Q: What does r2SCAN on r2SCAN+rVV10 geometries give for a C atom (in C2H6Ga; bonded to 3 H and Ga; one of 2 alike) of the adsorbed product of the step GaMe3 → GaMe2* + Me* on bare Ru(0001) slab (coverage 0.99 × 10¹⁴ cm⁻²) (remark: the product may have lower forms)?
A: The atoms-in-molecules (AIM) charge on C in the ground state is -0.42 e, the C Bader charge (core-hole state, incl. hole charge) is -1.20 e, the Bader electron gain ΔN of the adsorbate in response to core ionization (overestimates the transferred charge) is 0.61 and the range of initial-state C 1s core-level shifts among like atoms (max − min) is 0.06 eV.

Task: estimate the r2SCAN on r2SCAN+rVV10 geometries result for a C atom (in C6H19N3Sb; bonded to 3 H and N; C-N 1.45 Å; one of 4 alike) of reacted Sb(NMe2)3 (turned into C6H19N3Sb (with H from the slab, on O)) on hydroxylated α-cristobalite SiO₂(101) (single silanols, 4.9 OH/nm²) (coverage 0.61 × 10¹⁴ cm⁻²) (remark: other products may be lower).
Answer: atoms-in-molecules (AIM) charge on C in the ground state 0.45 e and range of initial-state C 1s core-level shifts among like atoms (max − min) 0.14 eV

Q: What does r2SCAN on r2SCAN+rVV10 geometries give for a C atom (in C8H10O2Ru; bonded to O and Ru; one of 2 alike) of the adsorbed product of the step Ru(dmbd)(CO)3 → Ru(dmbd)(CO)2* + CO (dmbd = 2,3-dimethylbutadiene) on hydroxylated α-Al2O3(0001), with 15.3 bridging OH per nm² (coverage 0.73 per nm²) (remark: the product may have lower forms)?
A: The atoms-in-molecules (AIM) charge on C in the ground state is 0.94 e, the C Bader charge (core-hole state, incl. hole charge) is 0.37 e and the Bader electron gain ΔN of the adsorbate in response to core ionization (overestimates the transferred charge) is 0.14.

Q: What does r2SCAN on r2SCAN+rVV10 geometries give for a C atom (bonded to 3 H and N; one of 2 alike) of intact adsorbed HNMe2 on bare amorphous InGaZnO4 (coverage 0.86 per nm²) (remark: one small patch, and a learned potential made the glass)?
A: The atoms-in-molecules (AIM) charge on C in the ground state is 0.26 e, the C Bader charge (core-hole state, incl. hole charge) is -0.81 e, the Bader electron gain ΔN of the adsorbate in response to core ionization (overestimates the transferred charge) is 0.12 and the range of initial-state C 1s core-level shifts among like atoms (max − min) is 0.33 eV.

Task: estimate the r2SCAN on r2SCAN+rVV10 geometries result for a C atom (bonded to 2 H and 2 C; C-C 1.52 Å; one of 3 alike) of intact adsorbed HexSH on Mo(110)-(2×1)-O (θ = 1/2, 3-fold hollow sites) (coverage 0.89 × 10¹⁴ cm⁻²) (remark: at best metastable, as a reacted form is lower).
Answer: atoms-in-molecules (AIM) charge on C in the ground state 0.10 e and range of initial-state C 1s core-level shifts among like atoms (max − min) 0.22 eV

Q: What does r2SCAN on r2SCAN+rVV10 geometries give for a C atom (bonded to 3 H and Al, and to Rh of the surface) of intact adsorbed AlMeCl2 on bare Rh(111) (coverage 1.01 per nm²)?
A: The atoms-in-molecules (AIM) charge on C in the ground state is -0.43 e, the C Bader charge (core-hole state, incl. hole charge) is -1.22 e and the Bader electron gain ΔN of the adsorbate in response to core ionization (overestimates the transferred charge) is 0.66.

Task: estimate the r2SCAN on r2SCAN+rVV10 geometries result for a C atom (in C9H24HfN3; bonded to 3 H and C; one of 3 alike) of the adsorbed product of the step O-H* + Hf(NEtMe)4 → O-Hf(NEtMe)3* + HNEtMe on hydroxylated monoclinic HfO2(-111), with 2.3 terminal OH and 2.3 bridging OH per nm² (coverage 0.76 per nm²) (remark: the product may have lower forms).
Answer: atoms-in-molecules (AIM) charge on C in the ground state -0.01 e, C Bader charge (core-hole state, incl. hole charge) -1.07 e, Bader electron gain ΔN of the adsorbate in response to core ionization (overestimates the transferred charge) 0.12 and range of initial-state C 1s core-level shifts among like atoms (max − min) 0.13 eV

Task: estimate the r2SCAN result for a N–H defect pair (N_C–Hᵢ) in 4H-SiC (4H polytype, charge 0, on the C site with 4 Si at 1.89 Å, atom: C with 4 Si at 1.89 to 1.90 Å, 3.1 Å from the defect).
Answer: QTAIM atomic charge of C in the ground state -2.73 e and Bader charge difference Δq of C (defective minus pristine crystal) 0.00 e

Task: estimate the r2SCAN on r2SCAN+rVV10 geometries result for a C atom (in C5MoO5; bonded to O, and to 3 Ir of the surface) of reacted Mo(CO)6 (split into C5MoO5 (on Ir and O) and CO (on Ir)) on Ir(111)-(2×2) with 0.25 ML of O in fcc sites (coverage 0.98 × 10¹⁴ cm⁻²) (remark: other products may be lower).
Answer: atoms-in-molecules (AIM) charge on C in the ground state 0.59 e, C Bader charge (core-hole state, incl. hole charge) -0.16 e and Bader electron gain ΔN of the adsorbate in response to core ionization (overestimates the transferred charge) 1.25

Task: estimate the r2SCAN on r2SCAN+rVV10 geometries result for a C atom (in C2H6Ga; bonded to 3 H and Ga; one of 2 alike) of the adsorbed product of the step Si-H* + GaMe3 → Si-GaMe2* + CH4 on Si(100)-(2×1), with one H on each dimer atom (coverage 0.85 per nm²) (remark: the product may have lower forms).
Answer: atoms-in-molecules (AIM) charge on C in the ground state -0.37 e, C Bader charge (core-hole state, incl. hole charge) -1.21 e and Bader electron gain ΔN of the adsorbate in response to core ionization (overestimates the transferred charge) 0.36

Task: estimate the r2SCAN on r2SCAN+rVV10 geometries result for a C atom (bonded to H and 2 C; one of 3 alike) of intact adsorbed pyridine on clean CoSi₂(111) surface with Si–Co–Si trilayer termination (coverage 0.91 × 10¹⁴ cm⁻²).
Answer: atoms-in-molecules (AIM) charge on C in the ground state -0.04 e, C Bader charge (core-hole state, incl. hole charge) -1.27 e, Bader electron gain ΔN of the adsorbate in response to core ionization (overestimates the transferred charge) 0.87 and range of initial-state C 1s core-level shifts among like atoms (max − min) 0.33 eV

Task: estimate the r2SCAN on r2SCAN+rVV10 geometries result for a C atom (bonded to F and 2 C, and to 2 Co of the surface) of intact adsorbed hexafluorobutadiene on bare Co(0001) (coverage 1.19 per nm²).
Answer: atoms-in-molecules (AIM) charge on C in the ground state 0.39 e, C Bader charge (core-hole state, incl. hole charge) -0.58 e and Bader electron gain ΔN of the adsorbate in response to core ionization (overestimates the transferred charge) 0.93

Q: What does r2SCAN on r2SCAN+rVV10 geometries give for a C atom (in C9H24HfN3; bonded to 3 H and C; one of 3 alike) of the adsorbed product of the step Si-H* + Hf(NEtMe)4 → Si-Hf(NEtMe)3* + HNEtMe on dimerized (100) surface of Si₀.₅Ge₀.₅ with (2×1) periodicity and one hydrogen atom adsorbed on each dimer atom (coverage 0.82 × 10¹⁴ cm⁻²) (remark: one random arrangement of the alloy; the product may have lower forms)?
A: The atoms-in-molecules (AIM) charge on C in the ground state is 0.00 e, the C Bader charge (core-hole state, incl. hole charge) is -1.09 e, the Bader electron gain ΔN of the adsorbate in response to core ionization (overestimates the transferred charge) is 0.13 and the range of initial-state C 1s core-level shifts among like atoms (max − min) is 0.13 eV.

Q: What does r2SCAN on r2SCAN+rVV10 geometries give for a C atom (in C3H10NSi; bonded to 3 H and Si, and to Ta of the surface) of reacted SiMe3(NHSiMe3) (split into C3H10NSi (on Ta) and C3H9Si (on Ta)) on distorted cubic TaN(100) without adsorbates (coverage 0.65 × 10¹⁴ cm⁻²) (remark: the thin slab distorts; the surface is metastable, as it has a lower form; other products may be lower)?
A: The atoms-in-molecules (AIM) charge on C in the ground state is -0.73 e, the C Bader charge (core-hole state, incl. hole charge) is -1.41 e and the Bader electron gain ΔN of the adsorbate in response to core ionization (overestimates the transferred charge) is 0.44.

Task: estimate the r2SCAN on r2SCAN+rVV10 geometries result for a C atom (in C3H9Si; bonded to 3 H and Si; one of 3 alike) of reacted SiMe3Cl (split into C3H9Si (on O) and Cl (on In)) on C-type (bixbyite) In₂O₃(111) without adsorbates (coverage 0.56 × 10¹⁴ cm⁻²) (remark: other products may be lower).
Answer: atoms-in-molecules (AIM) charge on C in the ground state -0.78 e, C Bader charge (core-hole state, incl. hole charge) -1.43 e, Bader electron gain ΔN of the adsorbate in response to core ionization (overestimates the transferred charge) 0.12 and range of initial-state C 1s core-level shifts among like atoms (max − min) 0.08 eV

Q: What does r2SCAN on r2SCAN+rVV10 geometries give for a C atom (bonded to 2 F and C, and to Ru of the surface; one of 2 alike) of intact adsorbed hexafluorobutadiene on bare RuAl(110) (coverage 1.00 per nm²) (remark: at best metastable, as a reacted form is lower)?
A: The atoms-in-molecules (AIM) charge on C in the ground state is 1.02 e, the C Bader charge (core-hole state, incl. hole charge) is 0.14 e and the Bader electron gain ΔN of the adsorbate in response to core ionization (overestimates the transferred charge) is 0.87.

Q: What does r2SCAN on r2SCAN+rVV10 geometries give for a C atom (bonded to 3 H and Al; one of 2 alike) of intact adsorbed AlMe2Cl on (111)-oriented TiN with O on every N site of the next growth layer and H attached to one of every three such O atoms (coverage 1.08 × 10¹⁴ cm⁻²) (remark: an idealized termination)?
A: The atoms-in-molecules (AIM) charge on C in the ground state is -0.73 e.

Q: What does r2SCAN on r2SCAN+rVV10 geometries give for a C atom (in CHO2, which has no bond to the surface; bonded to H and 2 O) of reacted HCOOH (split into CHO2 (with no bond to the surface) and H (on N)) on AlN(0001) with 0.75 ML NH₂ and 0.25 ML NH₃ together capping every top Al atom (coverage 1.00 × 10¹⁴ cm⁻²) (remark: the slab has an unscreened polarization field; other products may be lower)?
A: The atoms-in-molecules (AIM) charge on C in the ground state is 1.67 e, the C Bader charge (core-hole state, incl. hole charge) is 0.51 e and the Bader electron gain ΔN of the adsorbate in response to core ionization (overestimates the transferred charge) is 0.15.

Task: estimate the r2SCAN on r2SCAN+rVV10 geometries result for a C atom (bonded to 2 H, C and Ga; C-C 1.52 Å, C-Ga 1.99 Å) of intact adsorbed GaEt3 on pristine NiAl (110) facet (coverage 1.08 × 10¹⁴ cm⁻²) (remark: at best metastable, as a reacted form is lower).
Answer: atoms-in-molecules (AIM) charge on C in the ground state -0.30 e, C Bader charge (core-hole state, incl. hole charge) -1.14 e and Bader electron gain ΔN of the adsorbate in response to core ionization (overestimates the transferred charge) 0.53